Calculated properties

crystal	symmetry	case	theory	remark	mass-weighted structural difference ΔQ = (Σ m_i ΔR_i²)^½ between charge states +3 and +2 [amu^½ Å]	largest atomic displacement between the +3 and +2 charge states [angstrom]
wurtzite ZnO	P63mc	Si on Zn's site next to a vacancy of O, net spin 1 μB at charge +3 and 0 μB at charge +2	HSE06 hybrid DFT	one charge is never the lowest (negative U); the pair isn't bound at some charges	4.64	0.31